Er3O3SeCl [R-3m, #166] by vdW-DF-cx → volumetric mass density 7.95 g/cm3, ΔE vs. competing phases 1 meV/atom
VAgAl [P4/nmm] by r²SCAN → bulk elastic modulus 132 GPa